At the r²SCAN level, an In atom (bonded to 5 O at 2.04 to 2.39 Å) in low-density non-crystalline InGaZnO4 (mass density 5.53 g/cm³) (defect-free, quenched sample 5) (remark: such values missed their lab check, which had only other elements; a learned potential made the glass) shows a ¹¹⁵In NMR quadrupolar coupling parameter C_Q of 293 MHz and an electric field gradient asymmetry parameter of 0.26.

According to r²SCAN, an In atom (neighbours O at 2.07, 2.16, 2.17 and 2.19 Å; H at 1.85 Å; nearest metal In at 3.13 Å; 1.85 Å from the defect) at an O vacancy holding two H (charge 0; as two H on metals; the missing O was bonded to 3 In; nearest metals In at 2.0 Å, In at 2.2 Å, In at 2.5 Å, Zn at 2.6 Å and In at 3.6 Å) in non-crystalline In–Ga–Zn oxide with [In]:[Ga]:[Zn] = 3:1:1 (remark: such values missed their lab check, which had only other elements; a learned potential made the glass) has a ¹¹⁵In NMR quadrupolar coupling parameter C_Q of 174 MHz and an electric field gradient asymmetry parameter of 0.88.